wurtzite Al0.75Sc0.25N with Hf on 4.17% of the cation sites and C on 4.17% of the anion sites (stress-free, one quasi-random Al34Sc12Hf2C2N46 cell, single domain) was studied in r2SCAN+rVV10 (remark: not checked against measurements), where its elastic stiffness C11 equals 323 GPa, its elastic stiffness C12 equals 154 GPa, its elastic stiffness C13 equals 130 GPa, its elastic stiffness C33 equals 226 GPa and its elastic stiffness C44 equals 107 GPa. wurtzite AlN with Er on 25% of the cation sites (stress-free, one quasi-random Al36Er12N48 cell, single domain) was studied in DFT-r2SCAN (remark: not checked against measurements), where its elastic stiffness C11 equals 294 GPa, its elastic stiffness C12 equals 134 GPa, its elastic stiffness C13 equals 119 GPa, its elastic stiffness C33 equals 264 GPa and its elastic stiffness C44 equals 90 GPa. polar orthorhombic (Pca21) Hf0.5Zr0.5O2 with Yb on 18.8% of the cation sites and compensating vacancies on 4.69% of the O sites (cell and ions relaxed to zero stress, single Hf13Zr13Yb6O61 SQS cell, single-domain state, 1 along the long axis, 3 along P measured from the fluorite phase) was studied in DFT-HSE06 (remark: not checked against measurements; the polar phase is strongly distorted), where its elastic stiffness C11 equals 346 GPa, its elastic stiffness C22 equals 390 GPa, its elastic stiffness C33 equals 391 GPa, its elastic stiffness C23 equals 132 GPa, its elastic stiffness C13 equals 109 GPa and its elastic stiffness C12 equals 129 GPa. Within DFT (LDA), wurtzite-type ZnO with magnesium substituted on 33.3% of the cation sites ((0001) film, biaxial strain ε = +1%, one Zn32Mg16O48 quasirandom cell, no domain walls) (remark: not checked against measurements) is found to have an elastic stiffness C11 of 210 GPa, an elastic stiffness C12 of 124 GPa, an elastic stiffness C13 of 112 GPa, an elastic stiffness C33 of 182 GPa and an elastic stiffness C44 of 45 GPa.